{"formula": "post-perovskite magnesium metagermanate", "xc": "evGW0@r2SCAN", "onset of strong absorption (10 per μm) [eV]": 6.704, "reflectance at 589 nm [%]": 8.170, "refractive index at 589 nm": 1.800, "extinction coefficient at 589 nm": 0.000, "refractive index at 193 nm": 2.047, "extinction coefficient at 193 nm": 0.121, "expt.": "MgGeO3 (phase not stated): refractive index = 1.755 (at 589 nm, middle principal value)"}
{"formula": "Al1 Sc1 Zr1", "sg": "P3m1", "case": "2/2 superlattice", "xc": "r²SCAN", "formation energy [eV per atom]": -0.4}